Computed values

[r2SCAN+U] Cd1 Co1 O6 Te1 (P-31c): electron effective mass = 6.20 m_0